Simulation summary

Zr₂ScO₅Br (space group Pmn2₁, No. 31) | r²SCAN+D4 | static dielectric constant ε_0: 15.4
LiInSiTe4 (space group I-4) | r²SCAN+rVV10 | formation energy per atom: -0.46 eV atom⁻¹
cesium beryllium bromide (CsBeBr₃) (space group Immm, No. 71) | HSE06 | calculated energy gap: 6.15 eV
NaScS2 (space group R3m) | r²SCAN+rVV10 | V/N: 20.2 Å3/atom